Computed values

- a-InGaZnO<sub>4</sub> model prepared by cooling at 3 K/ps, O atom (neighbours Ga at 1.83 Å (which has 4 O), Ga at 1.85 Å (4 O), Zn at 1.97 Å (4 O)), no defects, quench #3, broadening = 1 eV, energy calibrated to expt. ZnO peak: r2SCAN with half a core hole (remark: such values missed their lab check; a learned potential made the glass) onset energy of the oxygen K-edge NEXAFS spectrum at the 0.25 Mb level 533.01 eV, O K-edge XAS centroid (528–548 eV) 539.18 eV, position of the 1st of 3 absorption peaks at the O K edge 535.6 eV, absorption peak position E<sub>peak</sub> at the O K edge (peak 2 of 3) 537.8 eV, O K-edge XANES peak position (peak 3 of 3) 544.6 eV